r²SCAN gives orthorhombic Hg3SSnTe3 (#25) a volume of 27.7 Å3/atom.
r²SCAN gives monoclinic NaSSe2Tl (#8) a volume of 28.5 Å3/atom.
PBEsol+D3(BJ) predicts that Na3AuSe2 (R-3c) has a volume of 24.0 Å3/atom.
HSE06 predicts that tetragonal IrPt2Zn (#123) has a volume of 14.4 Å3/atom.